BaSiB2Se6 [P1]
functional: r2SCAN meta-GGA
distance to the next valence band: 0.17 eV

Ca$_{2}$CuNi [P2$_{1}$/m]
functional: r2SCAN meta-GGA
width of hyperbolic range: 0.00 eV
mean interband ε2 from 800 to 2500 nm: 27

Sr2Rh4BiAs3 [P-4m2]
functional: r2SCAN meta-GGA
volume: 20 Å³/atom

HgTcO4F [C2/m]
functional: r2SCAN+rVV10
hole density of states mass: 3.2 m_e
effective density of valence states at 300 K: 1.5e+20 per cm³
distance to the next valence band: 0.27 eV

CCo$_{2}$SnY$_{2}$ [Immm]
functional: r2SCAN meta-GGA
interband ε2 (3 eV): 6.3
interband ε2 (5 eV): 8.5

Sn$_{2}$Ta$_{3}$V$_{3}$ [R32]
functional: r2SCAN + spin-orbit coupling
orbital moments (spins along a, Ta): -0.008 μB
orbital moments (spins along a, V): -0.047 μB
orbital moments (spins along [0.50 1 −0.15], Ta): -0.006 μB
orbital moments (spins along [0.50 1 −0.15], V): -0.046 μB

AgNbZn$_{6}$ [P4/mmm]
functional: r2SCAN meta-GGA
volume: 15 Å³/atom

HfScZr$_{6}$ [Amm2]
functional: r2SCAN meta-GGA
formation energy: 0.0 eV/atom

Au$_{3}$La$_{2}$Sb [Pmm2], antimony-121 Mössbauer spectra
functional: r2SCAN meta-GGA
isomer shift against InSb (Sb): 1.25 mm/s
quadrupole coupling (Sb): 9.23 mm/s
field gradient Vzz (Sb): -21.0 ×10²¹ V/m²
field gradient's asymmetry (Sb): 0.32

Au$_{3}$Cu$_{2}$La$_{3}$ [Cmcm]
functional: r2SCAN meta-GGA
interband ε2 (0.5 eV): 94
interband ε2 (0.75 eV): 63
interband ε2 (1 eV): 47
interband ε2 (1.25 eV): 31
interband ε2 (1.5 eV): 20
interband ε2 (2 eV): 11

S$_{4}$TiTl$_{4}$ [P2$_{1}$/c]
functional: r2SCAN+rVV10 shifted to the HSE06 gap
onset of direct absorption at 1 per μm: 3.00 eV
calculated onset above band gap: 0.06 eV
onset of direct absorption at 10 per μm: 3.14 eV
direct absorption at 589 nm: 0.00 per μm
efficiency of an ideal solar cell 0.5 μm thick by direct absorption: 4.6 %

CrCuGa$_{2}$Rh$_{4}$ [P4/mmm]
functional: r2SCAN meta-GGA
remark: metallic, and in good metals electrons carry most of the heat
bulk over shear modulus: 2.49
longitudinal sound speed: 5.62 km/s
transverse sound speed: 2.88 km/s
mean sound speed: 3.22 km/s
Debye temperature: 405 K
minimum lattice thermal conductivity: 1.1 W/(m K)

BaPd$_{4}$Si$_{4}$ [I4/m]
functional: r2SCAN meta-GGA
remark: metallic, and in good metals electrons carry most of the heat
bulk over shear modulus: 2.79
longitudinal sound speed: 5.00 km/s
transverse sound speed: 2.46 km/s
mean sound speed: 2.76 km/s
Debye temperature: 312 K
minimum lattice thermal conductivity: 0.80 W/(m K)

AgAu$_{3}$Ba [Cmcm]
functional: r2SCAN meta-GGA
resistivity times mean free path along worst axis: 102 ×10⁻¹⁶ Ω m²

Ba$_{5}$LaPd$_{4}$ [C2/m]
functional: r2SCAN meta-GGA
electrons per atom (filled shells, Pd 4d): 9.6
band centre from the Fermi level (filled shells, Pd 4d): -3.00 eV

Ta2IrS6 [C2/m]
functional: r2SCAN+rVV10
remark: metallic, and in good metals electrons carry most of the heat
bulk over shear modulus: 1.69
longitudinal sound speed: 3.44 km/s
transverse sound speed: 1.98 km/s
mean sound speed: 2.19 km/s
Debye temperature: 242 K
minimum lattice thermal conductivity: 0.57 W/(m K)